1. methylated amorphous SiO2 (a model of SiOCH), with 2.8 Si-CH3 and 1.4 OH per nm², reaction O-H* + CoCp2 → O-Co(C5H5)* + CpH (CoCp2 = bis(cyclopentadienyl)cobalt), 1.45 nm² cell, gas at 10 Pa: transition-state theory on rev-vdW-DF2//r2SCAN+rVV10 (remark: not checked against measurements; its electronic state is in doubt; one patch of a glass that a learned potential made; the slab may have a lower form) E_A (Arrhenius) for volatile product desorption at 250 °C 1.47 eV, log10 k in s⁻¹ for the product desorption step at 250 °C 5.0